* diffusion of the B interstitial or interstitialcy along the Σ3 (112)[1-10] symmetric tilt grain boundary in diamond-cubic Si, charge state 0: DFT (r2SCAN) (remark: not checked against measurements; a filled level lies in the conduction band, so the defect's own charge may not be the cell's) ΔE_seg (reference: same defect in bulk Si, < 0 favors segregation) -1.27 eV